Computed values

| Formula | System | Method | dTS(C–O) of the bond formed in the reaction [Å] | O–H separation at the saddle point for the bond that breaks [Å] | Lower bound on the saddle-point imaginary frequency [cm^-1] | Zero-point energy correction to the transition-state energy relative to the separated reactants [eV] |
|---|---|---|---|---|---|---|
| hydroxylated monoclinic HfO2(-111), with 2.3 terminal OH and 2.3 bridging OH per nm² | reaction Ru(tmm)(CO)3 → RuC7H6O3* (in which the surface's O-H bond parts; Ru(tmm)(CO)3 = tricarbonyl(trimethylenemethane)ruthenium), 1.31 nm² cell | r2SCAN+rVV10 | 1.97 | 1.48 | 209 | 0.00 |